Task: estimate the r²SCAN+rVV10 result for a zero-bias MIM junction of FE Hf$_{0.5}$Zr$_{0.5}$O$_{2}$(001) (Pca2_1) with Mo(110) on both sides (8 cation planes thick, ordered alloy, bcc Mo strained to fit the film, abrupt single-domain model, polarization counted from cubic fluorite, with Ru in place of the metal of the electrode's first plane at its top interface, polarized toward the top interface) (remark: not checked against measurements; an electrode reconstructed).
Answer: ΔSBH_n (top interface, relative to unmodified) 1.10 eV